{"formula": "bare monoclinic-phase HfO2 (001) substrate", "case": "surface Hf atom (bonded to 6 O and H; 1.2 Å below the adsorbate-free surface's top heavy atom) beside intact adsorbed trisilylamine, coverage 0.95 per nm²", "xc": "r²SCAN on r²SCAN+rVV10 geometries", "remark": "the surface is metastable, as it has a lower form; at best metastable, as a reacted form is lower; a bond of the surface opens", "Bader charge of Hf (ground state) [e]": 2.60, "Bader charge of Hf (with the core hole, counting its charge) [e]": 2.73}
{"formula": "ZrSi2", "sg": "Cmcm", "case": "Hf diffusion via vacancies, on Zr's site, paired with a vacancy of Zr, axes c < a < b", "xc": "r²SCAN", "Bader charge of Hf (in the lowest state) [e]": 1.45, "magnetic moment of Hf (in the lowest state) [μB]": 0, "relaxation volume (in the lowest state) [Å³]": -9.9, "shortest Hf-Si distance (in the lowest state) [Å]": 2.66}
{"formula": "beta-Si3N4", "sg": "P63/m", "case": "Ge on Si's site next to Hf on Si's site, charge -2, atom: Hf with 6 N at 1.92 to 2.71 Å, part of the defect", "xc": "r²SCAN", "Bader charge of Hf (ground state) [e]": 2.38}
{"formula": "HfZrO4", "sg": "Pc", "case": "La on Hf's site next to Y on Zr's site, polar orthorhombic phase, Hf and Zr in alternate (001) planes, charge 0, atom: Hf with 8 O at 1.99 to 2.64 Å, 3.4 Å from the defect", "xc": "r²SCAN", "Bader charge of Hf (ground state) [e]": 2.62, "change in the Bader charge of Hf (from the perfect crystal) [e]": -0.04}